Crystal & Symmetry & System & Method & Remark & Result & observed \\
\hline
rhombohedral YZr$_{3}$Al$_{8}$ & R3m & - & r2SCAN & - & mean atomic volume 18.2 Å³ per atom & - \\
trigonal ZrTi$_{3}$As$_{4}$ & P3m1 & - & r2SCAN & - & mean atomic volume 18.1 Å³ per atom & - \\
tetragonal Ag$_{2}$ZnSiTe$_{4}$ & I$\bar{4}$ & - & r2SCAN & - & modulus of rigidity 17 GPa; modulus of elasticity in tension 46 GPa & - \\
rock-salt SrO & Fm-3m & - & HSE06 & - & theoretical smallest valence-to-conduction band separation at the same k-point 4.88 eV & smallest direct gap = 5.79 eV (NaCl type, single crystal, 2 K, direct gap at X point) \\
tetragonal TiMnSb & P4/nmm & - & r2SCAN & - & mass per unit volume 6.74 g cm⁻³; energy above the lowest-energy combination of other phases -26 meV/atom; E$_{coh}$ 3.89 eV/atom; DOS at the Fermi level 0.43 per eV per atom & - \\
orthorhombic Ag$_{3}$AsSe$_{4}$ & Pmn2$_{1}$ & - & r2SCAN & - & net magnetic moment μ 0.00 Bohr magnetons per atom & - \\
Cu2MnSn & Fm-3m & - & PBEsol, harmonic & - & lowest non-acoustic phonon frequency at Γ using the PBEsol functional (negative values denote imaginary modes) 134 1/cm; PBEsol maximum zone-center phonon frequency without the nonanalytic term 189 1/cm; minimum phonon wavenumber over wave vectors that double the unit cell (DFT-PBEsol, negative when imaginary) -37 1/cm; PBEsol minimum phonon frequency ω$_{min}$ (negative if imaginary, otherwise set to 0) -37 1/cm; highest phonon frequency calculated with PBEsol 220 1/cm & - \\
orthorhombic Li$_{2}$BeSiO$_{4}$ (lithium beryllium silicate) & C222$_{1}$ & - & HSE06 & - & theoretical smallest valence-to-conduction band separation at the same k-point 7.69 eV & - \\
Rb3GaF6 & Fm-3m & - & r2SCAN+rVV10 & - & mass per unit volume 4.07 g cm⁻³; energy above the lowest-energy combination of other phases 23 meV/atom; E$_{coh}$ 4.13 eV/atom & - \\
tetragonal MgBeSi$_{2}$P$_{4}$ & I$\bar{4}$ & reaction: uptake_O2 & the RPA on a reaction (on r2SCAN's orbitals, with some energies from r2SCAN) & from its rivals & RPA energy release (−ΔE) for the O$_{2}$ uptake reaction 9.26 eV per molecule & - \\
AgCd2F5 & P3m1 & - & HSE06 & - & theoretical smallest valence-to-conduction band separation at the same k-point 2.27 eV & - \\
monoclinic YP$_{5}$ (yttrium pentaphosphide) & P2$_{1}$/m & - & HSE06 & - & theoretical smallest valence-to-conduction band separation at the same k-point 1.35 eV; theoretical band gap including spin-orbit coupling 0.68 eV & - \\
KMo2(P2O7)2 & P-1 & - & derived from the RPA on the spins' coupling (on r2SCAN+U's orbitals) & too small to rank the orders & RPA stabilization energy of the lowest antiferro- or ferrimagnetic order over FM 1.8 meV per magnetic atom & - \\
KCdGeAs2 & P-1 & - & DD-RSH-CAM with spin-orbit coupling & - & theoretical difference between the lowest direct and fundamental band gaps (E$_{dir}$ − E$_{g}$) in DD-RSH-CAM 0.13 eV & - \\
hexagonal RuB (ruthenium monoboride) & P$\bar{6}$m2 & - & r2SCAN & - & modulus of rigidity 193.2 GPa; modulus of elasticity in tension 484 GPa & - \\
Lu3Th & P63/mmc & - & r2SCAN & - & formation energy from the elements 0.05 eV/atom & - \\